Computed values

formula & symmetry & functional & result \\
\hline
NaCu2SbSe4 & I-42m & HSE06 & calculated E$_{gap}$ 1.1 eV \\
Pd17Se15 & Pm-3m & r2SCAN & formation energy from the elements -0.4 eV atom⁻¹ \\
Pt$_2$Ti$_2$C & P$\bar{3}$m1 & r2SCAN & bulk elastic modulus 210 GPa \\
Pb$_2$InCu (001) surface & I4/mcm & r2SCAN & E$_{surf}$ 0.3 J/m^2 \\